Within B3LYP-D4/C-PCM, the second intermediate in the aqueous cleavage of the Si-Si bond of SiH(OH)-Si on an edge of a ten-atom cage cut from silicon and capped with H, as on a (100) face (a cluster model of silicon) by NH2O⁻ (3 further explicit waters, etchant at 1 mol/L, associative path; at this point: with the bond broken and a new group on the center) is found to have a distance between the central Si and the leaving Si of 4.351 Å.
Within B3LYP-D4/C-PCM, the third transition state in the aqueous cleavage of the Si-Si bond of SiF2-Si on an edge of a ten-atom cage cut from silicon and capped with H, as on a (100) face (a cluster model of silicon) by water (helped by NH3) (3 further explicit waters, etchant at 1 mol/L, associative path; at this point: Si-Si breaks) is found to have a distance between the central Si and the leaving Si of 3.498 Å and a magnitude of the imaginary frequency ν‡ of 49 cm-1.
Within B3LYP-D4/C-PCM, the third transition state in the aqueous cleavage of the Si-Si bond of Si(OH)3-Si(SiH3)(GeH3)2 (a cluster model of SiGe) by F⁻ (3 further explicit waters, etchant at 1 mol/L, associative path; at this point: H transfer) is found to have a distance between the central Si and the leaving Si of 4.000 Å and a magnitude of the imaginary frequency ν‡ of 1475 cm-1.
Within B3LYP-D4/C-PCM, the first transition state in the aqueous cleavage of the Si-Si bond of Si(OH)3-Si(GeH3)3 (a cluster model of SiGe) by HF2⁻ (3 further explicit waters, etchant at 1 mol/L, associative path; at this point: Si-F forms) is found to have a distance between the central Si and the leaving Si of 2.331 Å, a magnitude of the imaginary frequency ν‡ of 155 cm-1, a length of the forming Si–F bond of 2.300 Å and an angle θ between the incipient bond and the bond to the leaving group (LG) of 78 degrees.
Within B3LYP-D4/C-PCM, the first intermediate in the aqueous cleavage of the Si-Si bond of SiH2(OH)-SiH3 (a cluster model of silicon) by water (helped by NH3) (3 further explicit waters, etchant at 1 mol/L, associative path; at this point: adduct) is found to have a distance between the central Si and the leaving Si of 2.367 Å.
the intermediate in the aqueous cleavage of the Si-Si bond of SiF-Si at a corner of a ten-atom cage cut from silicon and capped with H, as on a (111) face (a cluster model of silicon) by HF with H3O⁺ (3 further explicit waters, etchant at 1 mol/L, its parts already together, associative path; at this point: adduct) was studied in B3LYP-D4/C-PCM, where its distance between the central Si and the leaving Si equals 2.446 Å.
Within B3LYP-D4/C-PCM, the second intermediate in the aqueous cleavage of the Si-Si bond of SiF3-SiH(SiH3)2 (a cluster model of silicon) by HF2⁻ (3 further explicit waters, etchant at 1 mol/L, associative path; at this point: adduct) is found to have a distance between the central Si and the leaving Si of 2.404 Å.
Within B3LYP-D4/C-PCM, the first intermediate in the aqueous cleavage of the Si-Si bond of Si(SiH3)2F-SiH3 (a cluster model of silicon) by water (helped by H3PO4) (3 further explicit waters, etchant at 1 mol/L, associative path; at this point: adduct) is found to have a distance between the central Si and the leaving Si of 2.485 Å, a Si–O bond distance (new bond) of 1.741 Å and a ∠(new ligand–central atom–leaving group) of 91 degrees.
the intermediate in the aqueous oxidation of the Si-Si bond of SiF3-SiH2BH3⁻ (a cluster model of boron-doped silicon) by peracetic acid (3 further explicit waters, etchant at 1 mol/L, multistep oxidation; at this point: adduct) was studied in B3LYP-D4/C-PCM, where its distance between the central Si and the leaving Si equals 2.356 Å, its Si–O bond distance (new bond) equals 1.839 Å and its ∠(new ligand–central atom–leaving group) equals 86 degrees.
the intermediate in the aqueous cleavage of the Si-Si bond of Si(OH)3-SiH2BH3⁻ (a cluster model of boron-doped silicon) by water (3 further explicit waters, in pure water, associative path; at this point: adduct) was studied in B3LYP-D4/C-PCM, where its distance between the central Si and the leaving Si equals 2.370 Å.
the third transition state in the aqueous cleavage of the Si-Si bond of Si(OH)3-Si(SiH3)2GeH3 (a cluster model of SiGe) by F⁻ (3 further explicit waters, etchant at 1 mol/L, associative path; at this point: H transfer) was studied in B3LYP-D4/C-PCM, where its distance between the central Si and the leaving Si equals 4.012 Å and its magnitude of the imaginary frequency ν‡ equals 1554 cm-1.
Within B3LYP-D4/C-PCM, the transition state in the aqueous oxidation of the Si-Si bond of SiH(SiH3)2-SiH3 (a cluster model of silicon) by H2O2 with HCl (3 further explicit waters, etchant at 1 mol/L, its parts already together, one-step oxidation; at this point: 2 Si-O bonds form, Si-Si breaks, O-O breaks and 2 H transfers) is found to have a distance between the central Si and the leaving Si of 2.455 Å, a magnitude of the imaginary frequency ν‡ of 564 cm-1, a length of the forming Si–O bond of 2.614 Å and an angle θ between the incipient bond and the bond to the leaving group (LG) of 42 degrees.
Within B3LYP-D4/C-PCM, the intermediate along the aqueous H2O2 oxidation pathway of the Si–Si bond in the silicon model cluster SiH(SiH3)2-SiH3 (4 further explicit waters, etchant at 1 mol/L, multistep oxidation; at this point: with the bond whole) is found to have a distance between the central Si and the leaving Si of 2.353 Å.
Within B3LYP-D4/C-PCM, the second intermediate in the aqueous cleavage of the Si-Si bond of SiF3-SiF3 (a cluster model of silicon) by HF (3 further explicit waters, etchant at 1 mol/L, associative path; at this point: with the bond broken and a new group on the center) is found to have a distance between the central Si and the leaving Si of 3.955 Å.
the second transition state in the aqueous cleavage of the Si-Si bond of Si(OH)3-Si(GeH3)3 (a cluster model of SiGe) by HF2⁻ (3 further explicit waters, etchant at 1 mol/L, associative path; at this point: Si-Si breaks) was studied in B3LYP-D4/C-PCM (remark: the vibrations don't confirm a saddle), where its distance between the central Si and the leaving Si equals 2.979 Å and its magnitude of the imaginary frequency ν‡ equals 28 cm-1.
the first transition state in the aqueous cleavage of the Si-Si bond of SiH(OH)-Si on an edge of a ten-atom cage cut from silicon and capped with H, as on a (100) face (a cluster model of silicon) by acid hydrolysis with H3O⁺ (3 further explicit waters, etchant at 1 mol/L, direct path with no adduct; at this point: Si-O forms, Si-Si breaks and H transfer) was studied in B3LYP-D4/C-PCM, where its distance between the central Si and the leaving Si equals 3.493 Å, its magnitude of the imaginary frequency ν‡ equals 45 cm-1, its length of the forming Si–O bond equals 1.692 Å and its angle θ between the incipient bond and the bond to the leaving group (LG) equals 170 degrees.
the first intermediate formed when NH2O⁻ cleaves the Si-Si bond of SiH2(OH)-SiH3 (a cluster model of silicon) in aqueous solution (3 further explicit waters, etchant at 1 mol/L, associative path; at this point: adduct) was studied in B3LYP-D4/C-PCM, where its distance between the central Si and the leaving Si equals 2.366 Å.
Within B3LYP-D4/C-PCM, the third transition state in the aqueous cleavage of the Si-Si bond of SiF3-SiF3 (a cluster model of silicon) by HF2⁻ (3 further explicit waters, etchant at 1 mol/L, associative path; at this point: Si-Si breaks) is found to have a distance between the central Si and the leaving Si of 3.810 Å and a magnitude of the imaginary frequency ν‡ of 44 cm-1.
the first intermediate in the aqueous cleavage of the Si-Si bond of Si(OH)3-Si(SiH3)(GeH3)2 (a cluster model of SiGe) by HF2⁻ (3 further explicit waters, etchant at 1 mol/L, associative path; at this point: adduct) was studied in B3LYP-D4/C-PCM, where its distance between the central Si and the leaving Si equals 2.357 Å, its Si–F bond distance (new bond) equals 1.826 Å and its ∠(new ligand–central atom–leaving group) equals 86 degrees.
the first transition state in the aqueous cleavage of the Si-Si bond of Si(OH)3-SiH2CH3 (a cluster model of carbon-doped silicon) by HF (3 further explicit waters, etchant at 1 mol/L, associative path; at this point: Si-F forms) was studied in B3LYP-D4/C-PCM, where its distance between the central Si and the leaving Si equals 2.335 Å, its magnitude of the imaginary frequency ν‡ equals 117 cm-1, its length of the forming Si–F bond equals 2.096 Å and its angle θ between the incipient bond and the bond to the leaving group (LG) equals 80 degrees.
the first intermediate in the aqueous cleavage of the Si-Si bond of Si(SiH3)2(OH)-SiH3 (a cluster model of silicon) by OH⁻ (no further explicit waters, etchant at 1 mol/L, associative path; at this point: adduct) was studied in B3LYP-D4/C-PCM, where its distance between the central Si and the leaving Si equals 2.360 Å.
Within B3LYP-D4/C-PCM, the second transition state in the aqueous oxidation of the Si-Si bond of Si(OH)-Si at a corner of a ten-atom cage cut from silicon and capped with H, as on a (111) face (a cluster model of silicon) by H2O2 with HF (3 further explicit waters, etchant at 1 mol/L, its parts already together, multistep oxidation; at this point: Si-O forms, Si-Si breaks, O-O breaks and 3 H transfers) is found to have a distance between the central Si and the leaving Si of 2.523 Å and a magnitude of the imaginary frequency ν‡ of 415 cm-1.
Within ωB97X-D3(BJ), the reactant complex of the gas-phase reaction CoCp(CO) + Si(OH)3(Si(OH)3) → Co(Si(OH)3)2Cp(CO) (triplet; second reactant: a molecular model of an oxygen vacancy, which is an Si-Si bond; surface modeled: silica) is found to have a Si···Si separation for the bond broken by the reaction of 2.33 Å, a Mayer BO for the Si-Si bond that undergoes cleavage of 0.89, a bond distance d_Co–Si of the shorter bond created by the reaction of 3.33 Å, a Co–Si bond order (Mayer) for the shorter of the bonds formed in the reaction of 0.02, a Co-Si distance, longer of the reaction's new bonds of 3.86 Å and a bond order from Mayer analysis of the longer Co–Si bond formed on going from reactants to products of 0.00.